Neutral Zn on the Si site in Zn3PdY3Si2 (P31m) (calculated in a cell of 27 atoms) was studied in r2SCAN, where its average outward displacement of the defect's nearest neighbors equals 0.008 Å and its maximum host-atom displacement Δr_max equals 0.022 Å.
Within EAM (force field), the Mo4W5 (100) surface (C2/m) (14.1 Å slab) is found to have a surface formation energy of 2.9 J m⁻².
Within PBEsol, a thin film exposing the (100) face of Ta2Zr3C5 (approx. thickness: 14 Å, orientation: {211} (parent cubic basis)) is found to have a density of states within about 0.2 eV of the Fermi energy of 0.419 states/eV per atom.
Within r²SCAN+rVV10, Mn replacing Ti in Ru3Nb2Ti (P4/mmm) (substituted fraction x = 1/4) is found to have a density of states within about 0.4 eV of the Fermi energy of 0.832 states/eV per atom, a spin polarization near the Fermi level of 14.85 %, a net magnetic moment of the simulation cell (spin only) of 6.073 μB and a largest local spin magnetic moment μ_spin of 4.043 μB.
Within GAM, the CoNb (001) surface (Pnma) (5.0 Å slab) is found to have a density of states within about 0.2 eV of the Fermi energy of 1.046 states/eV per atom.
Within WC, the Pd4W (10-11) surface (R-3m) (9.5 Å slab) is found to have a theoretical band-gap energy of 0.0 eV.
The (001) surface of CsAlSe2 (C2/c) (16.6 Å film) was studied in HSE06, where its EA equals 2.2 eV.
Within PBEsol+SOC, the CoPrGe (100) surface (P4/nmm) (4.1 Å slab) is found to have a WF of 3.2 eV.
Within LDA, PtNb2S4Se2 (C2/m) is found to have a density of states within about 0.2 eV of the Fermi energy of 0.191 states/eV per atom.
Within r2SCAN, Pd3YMg2 (P4/mmm) is found to have a density of states within about 0.4 eV of the Fermi energy of 0.411 states/eV per atom.
A neutral V vacancy in VRu2Zn (P4/mmm) (32-atom cell, from the pure elements) was studied in MACE-MPA-0 (machine-learned potential), where its E_form equals 3.3 eV.
Experiment gives undoped AlAgS2 (chalcopyrite, I-42d) a band gap of 3.13 eV. Within HSE06, Nb replacing Ag in AlAgS2 (P3m1) (substituted fraction x = 1/9) is found to have a theoretical largest energy gap near the Fermi level of 0.733 eV, a theoretical energy gap between occupied and unoccupied states of 0.000 eV, a net magnetic moment of the simulation cell (spin only) of 4 μB and a largest local spin magnetic moment μ_spin of 2.059 μB.
Within rMS-RPBEl, Zr replacing Mo in gamma-MoC (P-6m2) (substituted fraction x = 1/18) (remark: doubtful: it includes the strain energy of another functional's geometry) is found to have a substitutional energy of 0.8 eV.
Within PBEsol, the (100) surface of SnPtO4 (Cmmm) (13.1 Å film) is found to have a WF of 6.9 eV.
Within vdW-DF, the Sc2Fe2CSn2 (010) surface (C2/m) (5.1 Å slab) is found to have a WF of 3.4 eV.
The neutral Ca self-interstitial in BiCa2Na3O6 (Fddd) (24-atom host supercell, chemical potentials taken from the elemental phases) was studied in vdW-DF3-opt1, where its E_form equals -2.4 eV.
A neutral K vacancy in Rb2KNbO4 (I-42m) (40-atom cell) was studied in r2SCAN, where its net magnetic moment of the simulation cell (spin only) equals 1 μB and its largest local spin magnetic moment μ_spin equals 0.110 μB.
Within optB86b-vdW, Co substituting for Ru in RuRhNi2Al4 (P4/mmm) (1 in 4) (remark: doubtful) is found to have a net magnetic moment of the simulation cell (spin only) of 1.076 μB.
Within SevenNet-0 (machine-learned potential), neutral interstitial Li in CuK3C4N4 (R3c) (24-atom host supercell, chemical potentials taken from the elemental phases) is found to have an E_form of -0.7 eV.
Within SevenNet-0 (machine-learned potential), a neutral Os-on-Sb antisite in NbOsSb (F-43m) (24-atom cell, from the pure elements) is found to have an E_form of 1.6 eV.
Within r2SCAN, AuNi3C (Pm-3m) is found to have a density of states within about 0.4 eV of the Fermi energy of 0.840 states/eV per atom, a spin polarization near the Fermi level of -16.35 % and a largest local spin magnetic moment μ_spin of 0.280 μB.
S replacing P (site 1 of 3) in In3P2As (P1) (substituted fraction x = 1/12) was studied in r²SCAN+D4, where its theoretical largest energy gap near the Fermi level equals 0.632 eV and its theoretical energy gap between occupied and unoccupied states equals 0.000 eV.
A neutral Ge-on-Ti antisite (site 1 of 2) in Ti3NbGe8 (C222) (24-atom cell) was studied in rev-vdW-DF2, where its density of states within about 0.4 eV of the Fermi energy equals 0.391 states/eV per atom.
A neutral H interstitial in IrSn4 (C2/m) (30-atom cell) was studied in PBEsol, where its density of states within about 0.4 eV of the Fermi energy equals 0.372 states/eV per atom.
Au3VSe4 (P-43m) was studied in LDA, where its harmonic mean of the directional hole effective masses equals 0.422 m_e.
A neutral Pt vacancy (site 2 of 4) in WPt9In2 (P4/mmm) (24-atom cell, from the pure elements) was studied in LDA (remark: doubtful: it includes the strain energy of another functional's geometry), where its E_form equals 1.3 eV.
The (10-11) surface of V4Cr (R-3m) (3.4 Å film) was studied in LDA, where its WF equals 3.9 eV.
Ba4Sn3TeS12 (Pm) was studied in HSE06 (remark: doubtful: the result may have an error that comes from the set-up or the analysis), where its R at 589 nm equals 27.53 %, its index of refraction n for 589 nm light equals 3.208 and its extinction coefficient at 589 nm equals 0.023.
Within DD-RSH-CAM, the neutral Sr self-interstitial in SrRaBr4 (R-3m) (calculated in a cell of 24 atoms) is found to have a theoretical largest energy gap near the Fermi level of 5.208 eV, a net magnetic moment of the simulation cell (spin only) of 2 μB and a largest local spin magnetic moment μ_spin of 0.171 μB.
A neutral Nb vacancy in Ba3YNb2O9 (P-3m1) (30-atom cell, from the pure elements) was studied in SOGGA (remark: doubtful: it includes the strain energy of another functional's geometry), where its E_form equals 12.2 eV.
The (010) surface of MgCdSeTe (Cc) (8.8 Å film) was studied in HSE06, where its surface formation energy equals 0.3 J m⁻².
Ag replacing Zn in GaZnRu2Sc4 (R-3m) (substituted fraction x = 1/4) was studied in SG4 (remark: doubtful: it includes the strain energy of another functional's geometry), where its substitutional energy equals 0.2 eV.